When Co7NiSiGe3 (Pm) is calculated with TM, the density of states within about 0.4 eV of the Fermi level is 0.818 states/eV per atom, the spin polarisation near the Fermi level is -20.04 % and the largest spin moment on one atom is 0.878 μB.

We ran HSE on niobium-site titanium (Ti_Nb) in V2Nb (Fd-3m, cubic) (1/8 substitution) and found that its density of states within about 0.4 eV of the Fermi level is 1.138 states/eV per atom.

We ran r²SCAN+D3(BJ)-ATM on a neutral hafnium vacancy (V_Hf) (site 2 of 3) in ZnHf5 (P4/mmm, tetragonal) (simulation box of 24 atoms) and found that its density of states within about 0.4 eV of the Fermi level is 1.029 states/eV per atom.

We ran HSE on Ni7PtGe8 (Cm, monoclinic) and found that its density of states within about 0.4 eV of the Fermi level is 0.225 states/eV per atom.

When niobium-site manganese (Mn_Nb) in D022 niobium trialuminide (1/9 substitution) is calculated with HSE, the density of states within about 0.4 eV of the Fermi level is 0.129 states/eV per atom, the spin polarisation near the Fermi level is -9.60 %, the net spin moment of the cell is 2.41 μB and the largest spin moment on one atom is 3.605 μB.

When a neutral palladium vacancy (V_Pd) in Zn2PdTa (P4/mmm, tetragonal) (simulation box of 32 atoms) is calculated with HISS, the density of states within about 0.4 eV of the Fermi level is 0.333 states/eV per atom.

When Cd substituting for Al in Sc2Pd3Al (P-3m1) (1 in 8) is calculated with GGA-PBEsol, the density of states within about 0.4 eV of the Fermi level is 0.568 states/eV per atom.

When Ni substituting for Co in Ru3CoAl4 (P4/mmm) (1 in 4) is calculated with DFT-LDA, the density of states within about 0.4 eV of the Fermi level is 0.686 states/eV per atom.

When Ga2IrV3Zr2 (Imm2, orthorhombic) is calculated with mBEEF, the density of states within about 0.4 eV of the Fermi level is 0.941 states/eV per atom, the spin polarisation near the Fermi level is 11.05 % and the largest spin moment on one atom is 2.201 μB.

When selenium-site sulfur (S_Se) (4-fold site) in InRh4Se8 (I-4m2, tetragonal) (1/16 substitution) is calculated with GGA-PBEsol, the density of states within about 0.4 eV of the Fermi level is 0.538 states/eV per atom.

When a neutral cesium vacancy (V_Cs) in Cs4O5At (I4, tetragonal) (simulation box of 30 atoms) is calculated with DFT-LDA (remark: doubtful: the average over energy may be far from the value at the Fermi level itself, and can even change the other way), the density of states within about 0.4 eV of the Fermi level is 0.283 states/eV per atom.

We ran HSE on Mg2GaInZn4 (P-1, triclinic) and found that its density of states within about 0.4 eV of the Fermi level is 0.293 states/eV per atom and its energy of mixing from Zn2GaMg and Zn2InMg in the C2/m structure is 5.957 meV/atom.

When strontium-site sodium (Na_Sr) (8-fold site) in PdSr3P4 (Immm, orthorhombic) (1/12 substitution) is calculated with HSE, the density of states within about 0.4 eV of the Fermi level is 0.178 states/eV per atom.

When MgCu5 (F-43m) is calculated with r²SCAN+D4, the density of states within about 0.4 eV of the Fermi level is 0.342 states/eV per atom.

We ran TM on LaIr2SnSb (Cmme) and found that its density of states within about 0.4 eV of the Fermi level is 0.625 states/eV per atom.

We ran PBEsol+SOC on Ni3Pd3GeSi2 (P31m, trigonal) and found that its density of states within about 0.4 eV of the Fermi level is 0.285 states/eV per atom.

We ran BLYP on indium-site tellurium (Te_In) in rock-salt indium monophosphide (Fm-3m, cubic) (1/27 substitution) (remark: doubtful) and found that its density of states within about 0.4 eV of the Fermi level is 0.417 states/eV per atom.

We ran r²SCAN on platinum-site silver (Ag_Pt) (site 1 of 2) in PtRh2Y (C2/m, monoclinic) (1/9 substitution) and found that its density of states within about 0.4 eV of the Fermi level is 0.635 states/eV per atom.

We ran HSE12s on a neutral In vacancy in ZrIn6 (Fm-3m) (28-atom cell) and found that its density of states within about 0.4 eV of the Fermi level is 0.443 states/eV per atom.

When a neutral oxygen vacancy (V_O) in Ti5Ge3O (P63/mcm, hexagonal) (simulation box of 36 atoms) is calculated with HSE, the density of states within about 0.4 eV of the Fermi level is 0.409 states/eV per atom.

We ran mBEEF on Ge substituting for Ni in ZrNi2Si2 (I4/mmm) (1 in 10) and found that its density of states within about 0.4 eV of the Fermi level is 0.422 states/eV per atom.

When HfZrTaS6 (P3m1) is calculated with rVV10, the density of states within about 0.4 eV of the Fermi level is 0.289 states/eV per atom.

We ran BEEF-vdW on La2ScZrAs4 (P2/m) and found that its density of states within about 0.4 eV of the Fermi level is 0.316 states/eV per atom.

We ran r²SCAN on barium-site strontium (Sr_Ba) in barium silicide (R-3m, rhombohedral) (1/8 substitution) and found that its density of states within about 0.4 eV of the Fermi level is 0.274 states/eV per atom.